We ran r2SCAN+rVV10 on NpRbH₂Cl₈ (P-1, No. 2) and found that its me* is 11.00 m_e. When indium gallium tin oxide (InGaSnO₅) (P2/m, No. 10) is calculated with r2SCAN, the me* is 0.26 m_e. We ran r2SCAN on UCsTeO₆ (Imma, No. 74) and found that its me* is 1.50 m_e. When LuBa₄SbO₈ (Cmmm, No. 65) is calculated with r2SCAN, the me* is 0.57 m_e.